Computed values

GGA-PBEsol predicts that TiAuCu2 (space group Fm-3m) (remark: doubtful: the cell and its end members may not have kept one structure) has a ΔE_mix vs. P4/mmm AuCu and P4/mmm TiCu of -155.7 meV/atom.